First-principles data

When MnCoB in Pnma is calculated with r²SCAN, the electrons per atom (filled shells, Mn 3d) is 5.7, the band centre from the Fermi level (filled shells, Mn 3d) is -2.78 eV, the electrons per atom (filled shells, Co 3d) is 7.7, the band centre from the Fermi level (filled shells, Co 3d) is -3.02 eV, the electrons per atom (filled shells, B 2p) is 2.8 and the band centre from the Fermi level (filled shells, B 2p) is -4.38 eV. When Y8PtTe4Se3 in R-3m is calculated with r2SCAN+rVV10, the electrons per atom (filled shells, Y 4d) is 2.2, the band centre from the Fermi level (filled shells, Y 4d) is -3.18 eV, the electrons per atom (filled shells, Pt 5d) is 8.8, the band centre from the Fermi level (filled shells, Pt 5d) is -3.87 eV, the electrons per atom (filled shells, Te 5s) is 1.6 and the band centre from the Fermi level (filled shells, Te 5s) is -12.58 eV. When Ba8NiIn2 in C2/m is calculated with r²SCAN, the electrons per atom (filled shells, In 5p) is 3.3 and the band centre from the Fermi level (filled shells, In 5p) is -0.79 eV. When ordered Cd0.5Zn0.5Te in I-42d is calculated with r2SCAN+rVV10, the electrons per atom (filled shells, Te 5p) is 5.1 and the band centre from the valence band top (filled shells, Te 5p) is -2.23 eV. We ran r²SCAN on MgNbRu2 in P4/mmm and found that its electrons per atom (filled shells, Nb 4d) is 4.1, its band centre from the Fermi level (filled shells, Nb 4d) is -2.88 eV, its electrons per atom (filled shells, Ru 4d) is 7.6 and its band centre from the Fermi level (filled shells, Ru 4d) is -2.16 eV. We ran r²SCAN on Ce2OsN3 in Immm and found that its electrons per atom (filled shells, N 2p) is 3.9 and its band centre from the Fermi level (filled shells, N 2p) is -4.13 eV. We ran r2SCAN+rVV10 on AuSe2O5 in C2/c and found that its electrons per atom (filled shells, Au 5d) is 9.2, its band centre from the valence band top (filled shells, Au 5d) is -3.64 eV, its electrons per atom (filled shells, Se 4p) is 2.0, its band centre from the valence band top (filled shells, Se 4p) is -6.38 eV, its electrons per atom (filled shells, O 2p) is 4.7 and its band centre from the valence band top (filled shells, O 2p) is -4.58 eV. When K2(ClF4)(HF2) in P-1 is calculated with r²SCAN, the electrons per atom (filled shells, K 3p) is 6.0, the band centre from the valence band top (filled shells, K 3p) is -10.00 eV, the electrons per atom (filled shells, H 1s) is 0.3, the band centre from the valence band top (filled shells, H 1s) is -5.01 eV, the electrons per atom (filled shells, Cl 3p) is 3.5 and the band centre from the valence band top (filled shells, Cl 3p) is -4.62 eV. We ran r²SCAN on NaBiP4O12 in P21/c and found that its electrons per atom (filled shells, Bi 6s) is 1.9, its band centre from the valence band top (filled shells, Bi 6s) is -7.13 eV, its electrons per atom (filled shells, Bi 6p) is 1.1, its band centre from the valence band top (filled shells, Bi 6p) is -4.61 eV, its electrons per atom (filled shells, P 3p) is 1.1 and its band centre from the valence band top (filled shells, P 3p) is -5.63 eV. When BaZn3Sn3 in R-3m is calculated with r²SCAN, the electrons per atom (filled shells, Sn 5p) is 3.2 and the band centre from the Fermi level (filled shells, Sn 5p) is -2.27 eV. We ran r²SCAN on NiPd2Pt9 in P4/mmm and found that its electrons per atom (filled shells, Ni 3d) is 8.7, its band centre from the Fermi level (filled shells, Ni 3d) is -2.17 eV, its electrons per atom (filled shells, Pd 4d) is 9.2, its band centre from the Fermi level (filled shells, Pd 4d) is -2.83 eV, its electrons per atom (filled shells, Pt 5d) is 8.9 and its band centre from the Fermi level (filled shells, Pt 5d) is -3.40 eV. When La2Au3Ga4Sn in P-4m2 is calculated with r²SCAN, the electrons per atom (filled shells, Ga 4s) is 1.2, the band centre from the Fermi level (filled shells, Ga 4s) is -6.64 eV, the electrons per atom (filled shells, Ga 4p) is 2.3, the band centre from the Fermi level (filled shells, Ga 4p) is -3.26 eV, the electrons per atom (filled shells, Sn 5s) is 1.3 and the band centre from the Fermi level (filled shells, Sn 5s) is -7.95 eV. We ran r2SCAN+rVV10 on C12H18Cl2N2PdS in P-1 and found that its electrons per atom (filled shells, N 2p) is 3.5, its band centre from the valence band top (filled shells, N 2p) is -4.68 eV, its electrons per atom (filled shells, H 1s) is 0.7, its band centre from the valence band top (filled shells, H 1s) is -5.43 eV, its electrons per atom (filled shells, Pd 4d) is 8.8 and its band centre from the valence band top (filled shells, Pd 4d) is -1.57 eV. We ran r²SCAN on HgRhF6 in R-3 and found that its electrons per atom (filled shells, Hg 5d) is 9.9, its band centre from the valence band top (filled shells, Hg 5d) is -4.69 eV, its electrons per atom (filled shells, Rh 4d) is 6.6, its band centre from the valence band top (filled shells, Rh 4d) is -3.31 eV, its electrons per atom (filled shells, F 2p) is 5.6 and its band centre from the valence band top (filled shells, F 2p) is -3.83 eV. We ran r²SCAN on Zr6CuO in P-1 and found that its electrons per atom (filled shells, Zr 4d) is 3.0, its band centre from the Fermi level (filled shells, Zr 4d) is -1.56 eV, its electrons per atom (filled shells, Cu 3d) is 9.6, its band centre from the Fermi level (filled shells, Cu 3d) is -3.39 eV, its electrons per atom (filled shells, O 2p) is 4.8 and its band centre from the Fermi level (filled shells, O 2p) is -6.96 eV. We ran r²SCAN on ZrGa3Al2 in Cmmm and found that its electrons per atom (filled shells, Zr 4d) is 3.4, its band centre from the Fermi level (filled shells, Zr 4d) is -2.55 eV, its electrons per atom (filled shells, Ga 4s) is 1.1, its band centre from the Fermi level (filled shells, Ga 4s) is -6.49 eV, its electrons per atom (filled shells, Ga 4p) is 2.1 and its band centre from the Fermi level (filled shells, Ga 4p) is -4.06 eV. We ran r²SCAN on CaAg2Zn in Cmcm and found that its electrons per atom (filled shells, Ag 4d) is 9.9, its band centre from the Fermi level (filled shells, Ag 4d) is -5.08 eV, its electrons per atom (filled shells, Zn 3d) is 10 and its band centre from the Fermi level (filled shells, Zn 3d) is -7.59 eV. When cubic perovskite CsMgF3 is calculated with r²SCAN, the electrons per atom (filled shells, Cs 5p) is 5.9, the band centre from the valence band top (filled shells, Cs 5p) is -3.69 eV, the electrons per atom (filled shells, F 2p) is 5.8 and the band centre from the valence band top (filled shells, F 2p) is -1.14 eV. We ran r²SCAN on Ca2MgAg5 in I4/mmm and found that its electrons per atom (filled shells, Ag 4d) is 9.9 and its band centre from the Fermi level (filled shells, Ag 4d) is -4.96 eV. We ran r²SCAN on Pd14GaTe in Amm2 and found that its electrons per atom (filled shells, Pd 4d) is 9.3, its band centre from the Fermi level (filled shells, Pd 4d) is -2.53 eV, its electrons per atom (filled shells, Ga 4s) is 1.2, its band centre from the Fermi level (filled shells, Ga 4s) is -7.09 eV, its electrons per atom (filled shells, Ga 4p) is 2.0 and its band centre from the Fermi level (filled shells, Ga 4p) is -4.18 eV. When CaAu3Sn2 in C2/m is calculated with r²SCAN, the electrons per atom (filled shells, Au 5d) is 9.7, the band centre from the Fermi level (filled shells, Au 5d) is -4.90 eV, the electrons per atom (filled shells, Sn 5s) is 1.6, the band centre from the Fermi level (filled shells, Sn 5s) is -7.65 eV, the electrons per atom (filled shells, Sn 5p) is 3.1 and the band centre from the Fermi level (filled shells, Sn 5p) is -3.42 eV. We ran r²SCAN on Y2InSn in P21/m and found that its electrons per atom (filled shells, Sn 5s) is 1.3, its band centre from the Fermi level (filled shells, Sn 5s) is -7.57 eV, its electrons per atom (filled shells, Sn 5p) is 3.0 and its band centre from the Fermi level (filled shells, Sn 5p) is -2.33 eV. When CsPb2CrBr8 in P-1 is calculated with r2SCAN+U+rVV10, the electrons per atom (filled shells, Cs 5p) is 6.0, the band centre from the valence band top (filled shells, Cs 5p) is -6.80 eV, the electrons per atom (filled shells, Pb 6s) is 2.0, the band centre from the valence band top (filled shells, Pb 6s) is -6.43 eV, the electrons per atom (filled shells, Pb 6p) is 1.4 and the electrons per atom (filled shells, Cr 3d) is 4.5. We ran r²SCAN on EuNi12B6 in R-3m and found that its electrons per atom (filled shells, Eu 5d) is 1.8, its band centre from the Fermi level (filled shells, Eu 5d) is -3.77 eV, its electrons per atom (filled shells, Eu 4f) is 6.8, its band centre from the Fermi level (filled shells, Eu 4f) is -0.29 eV, its electrons per atom (filled shells, Ni 3d) is 8.8 and its band centre from the Fermi level (filled shells, Ni 3d) is -2.46 eV. When K4Y3PuSe8 in R-3m is calculated with r2SCAN+rVV10, the electrons per atom (filled shells, K 3p) is 6.0, the band centre from the valence band top (filled shells, K 3p) is -13.98 eV, the electrons per atom (filled shells, Y 4d) is 1.7, the electrons per atom (filled shells, Pu 6d) is 2.1, the electrons per atom (filled shells, Pu 5f) is 5.3 and the band centre from the valence band top (filled shells, Pu 5f) is -0.56 eV. We ran r²SCAN on Au6InGe2 in C2/m and found that its electrons per atom (filled shells, Ge 4s) is 1.7, its band centre from the Fermi level (filled shells, Ge 4s) is -8.35 eV, its electrons per atom (filled shells, Ge 4p) is 2.7 and its band centre from the Fermi level (filled shells, Ge 4p) is -3.93 eV. When Tl2HgI2Br2 in Ama2 is calculated with r2SCAN+rVV10, the electrons per atom (filled shells, Tl 6s) is 2.0, the band centre from the valence band top (filled shells, Tl 6s) is -3.85 eV, the electrons per atom (filled shells, Tl 6p) is 0.9, the electrons per atom (filled shells, Hg 5d) is 10, the band centre from the valence band top (filled shells, Hg 5d) is -6.18 eV and the electrons per atom (filled shells, I 5p) is 5.3. We ran r²SCAN on Zr3Pd2PtIn3 in P-62m and found that its electrons per atom (filled shells, Zr 4d) is 2.9, its band centre from the Fermi level (filled shells, Zr 4d) is -2.31 eV, its electrons per atom (filled shells, Pd 4d) is 9.2, its band centre from the Fermi level (filled shells, Pd 4d) is -3.83 eV, its electrons per atom (filled shells, Pt 5d) is 8.9 and its band centre from the Fermi level (filled shells, Pt 5d) is -3.94 eV. We ran r²SCAN on MgIn14Sn in Amm2 and found that its electrons per atom (filled shells, In 5s) is 1.3, its band centre from the Fermi level (filled shells, In 5s) is -4.51 eV, its electrons per atom (filled shells, In 5p) is 1.8, its band centre from the Fermi level (filled shells, In 5p) is -3.62 eV, its electrons per atom (filled shells, Sn 5s) is 1.6 and its band centre from the Fermi level (filled shells, Sn 5s) is -6.54 eV. When Sc8Co2Sn in C2/m is calculated with r²SCAN, the electrons per atom (filled shells, Sc 3d) is 1.9, the band centre from the Fermi level (filled shells, Sc 3d) is -1.41 eV, the electrons per atom (filled shells, Co 3d) is 7.9, the band centre from the Fermi level (filled shells, Co 3d) is -1.97 eV, the electrons per atom (filled shells, Sn 5s) is 1.4 and the band centre from the Fermi level (filled shells, Sn 5s) is -7.88 eV. We ran r2SCAN+rVV10 on Y6Ir2Te3Se in C2/m and found that its electrons per atom (filled shells, Y 4d) is 2.0, its band centre from the Fermi level (filled shells, Y 4d) is -3.01 eV, its electrons per atom (filled shells, Ir 5d) is 8.2, its band centre from the Fermi level (filled shells, Ir 5d) is -2.66 eV, its electrons per atom (filled shells, Te 5s) is 1.7 and its band centre from the Fermi level (filled shells, Te 5s) is -11.96 eV. We ran r²SCAN on La2ScPt3Ge4 in P-4m2 and found that its electrons per atom (filled shells, La 5d) is 2.1, its band centre from the Fermi level (filled shells, La 5d) is -2.66 eV, its electrons per atom (filled shells, La 4f) is 0.2, its band centre from the Fermi level (filled shells, La 4f) is -1.73 eV, its electrons per atom (filled shells, Sc 3d) is 1.8 and its band centre from the Fermi level (filled shells, Sc 3d) is -1.92 eV.